Computed values

Calculations on an ultrathin sheet of CSSiSn with GGA-PBEsol (remark: doubtful) yield an IP of 4.4 eV.
Calculations on an ultrathin sheet of tungsten selenide WSe2 (bilayer, 0° twist, Se atop Se) with rev-vdW-DF2 yield an IP of 5.3 eV.